Q: What does HISS give for Li on Ga's site next to Mg on Ga's site in wurtzite GaN [P63mc] (net spin 2 μB at charge +1 and 1 μB at charge 0) (remark: the same atoms are lower as another defect; this method missed its lab check)?
A: The (+/0) defect level above the top of the valence band is 0.92 eV and the (+/0) defect level below the bottom of the conduction band is 3.14 eV.

Q: What does DD-r2SCAN give for iridium on a lattice site (Ir_C) in diamond (carbon) (spin magnetic moments of 0 and 1 μB in charge states +1 and 0, respectively)?
A: The (+/0) defect level above the top of the valence band is 3.27 eV and the (+/0) defect level below the bottom of the conduction band is 2.31 eV.

Q: What does DD-RSH-CAM give for an iridium dopant on a magnesium site (Ir_Mg) in rutile magnesium difluoride [P42/mnm] (remark: spin-orbit coupling matters here, and is left out; less sure for a partly filled d or f shell; the host's gap may be too wide)?
A: The (2+/+) defect level above the top of the valence band is 4.71 eV, the (2+/+) defect level below the bottom of the conduction band is 9.51 eV, the (+/0) defect level above the top of the valence band is 8.79 eV, the (+/0) defect level below the bottom of the conduction band is 5.42 eV, the (0/-) defect level above the top of the valence band is 10.70 eV and the (0/-) defect level below the bottom of the conduction band is 3.52 eV.

Task: estimate the hybrid DFT (HSE06) result for a strontium dopant on a molybdenum site (Sr_Mo) in rhombohedral molybdenum(IV) sulfide.
Answer: (0/-) defect level above the top of the valence band 0.06 eV, (0/-) defect level below the bottom of the conduction band 1.24 eV, (-/2-) defect level above the top of the valence band 0.64 eV and (-/2-) defect level below the bottom of the conduction band 0.66 eV

Q: What does DD-RSH-CAM give for Hf on La's site in cubic La2O3 [Ia-3] (on the 8a site with 6 O neighbours at a mean 2.45 Å) (remark: spin-orbit coupling matters here, and is left out; a less sure level; may be too shallow; less sure for a partly filled d or f shell; r2SCAN misplaces the host's 4f levels; the host's gap may be too wide; this method missed its lab check)?
A: The (+/0) defect level above the top of the valence band is 5.33 eV and the (+/0) defect level below the bottom of the conduction band is 0.89 eV.

Task: estimate the DD-RSH-CAM result for a hafnium dopant on an aluminum site (Hf_Al) in Ga7AlAs8 [F-43m] (chemically ordered alloy) (remark: spin-orbit coupling matters here, and is left out; less sure for a partly filled d or f shell; this method missed its lab check).
Answer: (+/0) defect level above the top of the valence band 1.37 eV and (+/0) defect level below the bottom of the conduction band 0.33 eV

Task: estimate the HISS result for a sodium dopant on a gallium site (Na_Ga) in zincblende gallium monoarsenide [F-43m] (spin magnetic moments of 1 and 0 μB in charge states -1 and -2, respectively) (remark: this method missed its lab check).
Answer: (-/2-) defect level above the top of the valence band 0.64 eV and (-/2-) defect level below the bottom of the conduction band 1.08 eV

Q: What does G0W0 from r2SCAN + r2SCAN relaxation energies give for palladium at an interstitial site (Pd_i) in hafnium zirconate [P21] (chemically ordered alloy) (remark: a lower state may be missing; less sure for a partly filled d or f shell; an unsure finite-size correction; a charge may not be stable; the host's gap may be too narrow; not converged with the cell's size; not checked against measurements)?
A: The (4+/3+) defect level above the top of the valence band is 1.12 eV.